Simulation summary

Compound & Space group & System & Method & Remark & Result \\
\hline
layered hexagonal AlN co-doped with 8.33 cat% Zn and 8.33 cat% Ti, held flat & - & σ = 0, single SQS configuration, Al40Zn4Ti4N48 & LDA & not checked against measurements & energy relative to the wurtzite phase 137.8 meV per formula unit \\
LuAuSi & P-6m2 & r2SCAN structure & r2SCAN + spin-orbit coupling + Boltzmann transport with a constant relaxation time & the same calculation in r2SCAN missed its lab check on Hall coefficients for a constant mean free path; the mean Hall coefficient's sign depends on the scattering that is assumed & ordinary weak-field Hall coefficient at 295 K (negative if electron-like) (field along a) 30.0 ×10⁻¹⁰ m³/C; ordinary weak-field Hall coefficient at 295 K (negative if electron-like) (field along c) 82.2 ×10⁻¹⁰ m³/C; ordinary weak-field Hall coefficient at 295 K (negative if electron-like) (averaged over directions) 47.4 ×10⁻¹⁰ m³/C \\
La_Hf in the TiN(111)–m-HfO2(001)–TiN(111) capacitor stack & - & z = 2.7 Å from the electrode's outer plane, interface 1, 6 O coordination, 6.3×10¹³ cm⁻² & PBEsol & one site in one model; not checked against measurements & formation energy at the electrode's Fermi level (against double hcp La and hcp Hf) -0.41 eV \\
gas-phase dissociative ionization e⁻ + Sc(SiMe3)Cl2 → Sc(SiMe3)Cl⁺ (rearranged) + Cl + 2 e⁻ & - & - & ωB97M-V//ωB97X-D3(BJ) & not checked against measurements & thermochemical threshold energy at 0 K 11.08 eV \\
gaseous BHEt2 & - & - & PBE0-D3(BJ) & - & B-H distance (centre to ligand) 1.205 Å; B-C distance (centre to ligand) 1.561 Å; intrinsic atomic orbital charge on the central B 0.22 e; Bader charge on the central B 1.96 e \\
bare (111) face of copper & - & reaction C4H10N* + H2 → BuNH2 + H* at a full inhibitor layer of butylamine (bound by BuNH2 → C4H10N* + ½ H2; 6.1 per nm²), surface cell area 1.48 nm², p = 10 Pa & transition-state theory on r2SCAN+rVV10 & this method missed its lab check on layers' densities and losses; a higher saddle may lie on the way; an unconfirmed saddle; the saddle may be that of another motion; with estimated vibrations & log10 of the reverse rate constant in s⁻¹ (250 °C) 1.0; log10 of the reaction probability per collision (250 °C) -9.3 \\
amorphous InGaZnO4 of low density (4.75 g/cm³) & - & O atom (bonded to 2 In, 1 Ga and 1 Zn; 2.77 Å from the defect) at an O vacancy (charge +2; the missing O was bonded to 1 In, 1 Ga and 2 Zn; nearest metals Zn at 2.0 Å, Ga at 2.1 Å, Zn at 2.1 Å, In at 2.9 Å and Zn at 3.1 Å) & HSE06 on r2SCAN geometries & such values missed their lab check; a learned potential made the glass & quadrupole coupling C_Q of ¹⁷O 2.63 MHz \\
monolayer SnS in the SnS-type structure & - & at -2% strain along the zigzag axis with the other axis held, in a form with no polar shift, on the polar form's lattice & HSE06 on r2SCAN+rVV10 geometries & not checked against measurements & energy relative to the polar form 115.85 meV per 4-atom cell \\